* (benzene)(1,3-cyclohexadiene)ruthenium adsorbed on amorphous HfO2 with 6.7 OH per nm², coverage 0.84 per nm², intact: r²SCAN+rVV10 (remark: one small patch, and a learned potential made the glass) deformation energy of the surface 0.04 eV, deformation energy of the adsorbate 0.03 eV, interaction energy of the deformed adsorbate and surface -1.28 eV, nonlocal dispersion term of the adsorption energy -0.77 eV
* SiH(NMe2)3 adsorbed on Si(100)-(2×1), with one H on each dimer atom, associative (non-dissociative) adsorption at 0.85 nm⁻²: r²SCAN+rVV10 deformation energy of the surface 0.01 eV, deformation energy of the adsorbate 0.03 eV, interaction energy of the deformed adsorbate and surface -0.59 eV, nonlocal dispersion term of the adsorption energy -0.49 eV
* CH2 on a suspended single layer of MoS2, associative (non-dissociative) adsorption at 0.72 nm⁻²: r²SCAN+rVV10 deformation energy of the surface 0.06 eV, deformation energy of the adsorbate 0.05 eV, interaction energy of the deformed adsorbate and surface -1.89 eV, nonlocal dispersion term of the adsorption energy -0.14 eV, zero-point energy change on adsorption 0.18 eV, highest harmonic wavenumber of the adsorbate 3265 cm-1
* HNEtMe adsorbed on bare W(110), associative (non-dissociative) adsorption at 0.88 nm⁻²: r²SCAN+rVV10 deformation energy of the surface 0.14 eV, deformation energy of the adsorbate 0.11 eV, interaction energy of the deformed adsorbate and surface -1.82 eV, nonlocal dispersion term of the adsorption energy -0.45 eV
* atomic Cl adsorbed on α-cristobalite SiO2(101) with 4.9 single silanols per nm², coverage 0.61 per nm²: r²SCAN+rVV10 deformation energy of the surface 0.21 eV, interaction energy of the deformed adsorbate and surface -0.69 eV, nonlocal dispersion term of the adsorption energy -0.08 eV, zero-point energy change on adsorption 0.02 eV, highest harmonic wavenumber of the adsorbate 149 cm-1
* Ta(NtBu)(NEt2)3 adsorbed on hydroxylated anatase TiO2(001), with 4.7 terminal OH per nm², associative (non-dissociative) adsorption at 0.39 nm⁻²: r²SCAN+rVV10 (remark: the real surface's reconstruction is left out; at best metastable, as a reacted form is lower in r2SCAN+rVV10) deformation energy of the surface 0.31 eV, deformation energy of the adsorbate 0.28 eV, interaction energy of the deformed adsorbate and surface -2.00 eV, nonlocal dispersion term of the adsorption energy -0.90 eV
* adsorption structure of CHF3 on unterminated cubic TaN(100), distorted, associative (non-dissociative) adsorption at 0.65 nm⁻²: r²SCAN+rVV10 (remark: the thin slab distorts; the surface is metastable, as it has a lower form) deformation energy of the surface 0.02 eV, deformation energy of the adsorbate 0.04 eV, interaction energy of the deformed adsorbate and surface -0.51 eV, nonlocal dispersion term of the adsorption energy -0.21 eV, zero-point energy change on adsorption 0.02 eV, highest harmonic wavenumber of the adsorbate 3137 cm-1
* BCl3 adsorbed on fluorinated wurtzite ZnO(10-10), with 11.9 F per nm², coverage 0.75 per nm², intact: r²SCAN+rVV10 (remark: the surface is metastable, as it has a lower form; at best metastable, as a reacted form is lower in r2SCAN+rVV10; a bond of the surface opens) deformation energy of the surface 2.23 eV, deformation energy of the adsorbate 1.67 eV, interaction energy of the deformed adsorbate and surface -5.02 eV, nonlocal dispersion term of the adsorption energy -0.34 eV, zero-point energy change on adsorption 0.04 eV, highest harmonic wavenumber of the adsorbate 1007 cm-1
* CF2 adsorbed on hydroxylated α-Al2O3(0001), with 15.3 bridging OH per nm², coverage 0.73 per nm², intact: r²SCAN+rVV10 deformation energy of the surface 0.55 eV, deformation energy of the adsorbate 0.29 eV, interaction energy of the deformed adsorbate and surface -1.53 eV, nonlocal dispersion term of the adsorption energy -0.20 eV, zero-point energy change on adsorption 0.07 eV, highest harmonic wavenumber of the adsorbate 1064 cm-1
* GaN(10-10) with one NH2 on each top Ga and one H on each top N, with adsorbed NH3, associative (non-dissociative) adsorption at 1.01 nm⁻²: r²SCAN+rVV10 deformation energy of the surface 0.04 eV, deformation energy of the adsorbate 0.00 eV, interaction energy of the deformed adsorbate and surface -0.45 eV, nonlocal dispersion term of the adsorption energy -0.11 eV, zero-point energy change on adsorption 0.06 eV, highest harmonic wavenumber of the adsorbate 3570 cm-1
* H2S adsorbed on TiN(111), with a full layer of O in the places of the next N, coverage 1.08 per nm², intact: r²SCAN+rVV10 (remark: an idealized termination) deformation energy of the surface 0.00 eV, deformation energy of the adsorbate 0.00 eV, interaction energy of the deformed adsorbate and surface -0.18 eV, nonlocal dispersion term of the adsorption energy -0.12 eV, zero-point energy change on adsorption 0.03 eV, highest harmonic wavenumber of the adsorbate 2702 cm-1
* ZrCl4 on a (2×2)-O overlayer at hcp hollows on Ru(0001), θ_O = 1/4 ML, associative (non-dissociative) adsorption at 0.99 nm⁻²: r²SCAN+rVV10 deformation energy of the surface 0.55 eV, deformation energy of the adsorbate 2.00 eV, interaction energy of the deformed adsorbate and surface -5.43 eV, nonlocal dispersion term of the adsorption energy -0.83 eV, zero-point energy change on adsorption 0.02 eV, highest harmonic wavenumber of the adsorbate 521 cm-1
* WF6 on the bare RuAl(110) surface, associative (non-dissociative) adsorption at 1.00 nm⁻²: r²SCAN+rVV10 (remark: partly dissociated, with a bond stretched by over 18%; at best metastable, as a reacted form is lower in r2SCAN+rVV10) deformation energy of the surface 0.93 eV, deformation energy of the adsorbate 6.55 eV, interaction energy of the deformed adsorbate and surface -9.40 eV, nonlocal dispersion term of the adsorption energy -0.57 eV
* CO2 on a β-Si3N4(0001) substrate with OH and NH areal densities of 6.0 and 6.0 nm⁻², respectively, associative (non-dissociative) adsorption at 0.67 nm⁻²: r²SCAN+rVV10 (remark: the surface is metastable, as it has a lower form) deformation energy of the surface 0.02 eV, deformation energy of the adsorbate 0.00 eV, interaction energy of the deformed adsorbate and surface -0.33 eV, nonlocal dispersion term of the adsorption energy -0.13 eV, zero-point energy change on adsorption 0.02 eV, highest harmonic wavenumber of the adsorbate 2412 cm-1
* SnCl4 on clean CoSi2(111) with a Si-Co-Si trilayer termination, associative (non-dissociative) adsorption at 0.91 nm⁻²: r²SCAN+rVV10 (remark: partly dissociated, with a bond stretched by over 18%; at best metastable, as a reacted form is lower in r2SCAN+rVV10) deformation energy of the surface 0.36 eV, deformation energy of the adsorbate 3.11 eV, interaction energy of the deformed adsorbate and surface -5.30 eV, nonlocal dispersion term of the adsorption energy -0.55 eV, zero-point energy change on adsorption -0.01 eV, highest harmonic wavenumber of the adsorbate 376 cm-1
* AlN(10-10) with one OH on each top Al and one H on each top N, with adsorbed SiCl4, associative (non-dissociative) adsorption at 1.08 nm⁻²: r²SCAN+rVV10 (remark: the surface is metastable, as it has a lower form; at best metastable, as a reacted form is lower in r2SCAN+rVV10) deformation energy of the surface 1.13 eV, deformation energy of the adsorbate 3.12 eV, interaction energy of the deformed adsorbate and surface -4.87 eV, nonlocal dispersion term of the adsorption energy -0.49 eV, zero-point energy change on adsorption 0.02 eV, highest harmonic wavenumber of the adsorbate 494 cm-1